Computed values

(La, Na) co-doped Ruddlesden-Popper Sr3Ti2O7 (1 La and 1 Na on Sr sites per 2 formula units), lowest arrangement found, stress-free, space group P1, the ideal Ruddlesden-Popper cell's axes a ≤ b by LDA (remark: not checked against measurements; includes local shifts around the defects) => average polar displacement of Ti along a 0.004 angstrom, mean Ti polar displacement along the b axis 0.009 angstrom, average polar displacement of Ti along c 0.057 angstrom